r2SCAN run on zinc-blende GaAs in F-43m, Se on As's site next to interstitial H, charge 0, C3v symmetry, atom: the defect's H, with 1 Ga as neighbours finished: on-site IFC along the stiffest principal axis (rest of the lattice fixed) = 10.8 eV/Å², self-force constant along the middle principal axis with the rest of the lattice frozen = 2.09 eV/Å², self-force constant along the softest principal axis with the rest of the lattice frozen = 2.07 eV/Å², harmonic zero-point energy difference (H minus D) = 58 meV